Crystal & Symmetry & System & Functional & Result \\
\hline
CdSe₂Te₂Zn₃ & Pmm2, No. 25 & - & r2SCAN & lattice constant a 4.231 Å; lattice constant b 4.256 Å; lattice constant c 12.02 Å \\
In3P2Sb & Cm & Sn substituting for In (site 1 of 6), 1 in 18 & r2SCAN & lattice constant a 14.36 Å; lattice constant b 4.353 Å; lattice constant c 12.26 Å; mean distance from the doped site to its 4 nearest neighbours 2.695 Å; change in volume per atom 0.589 % \\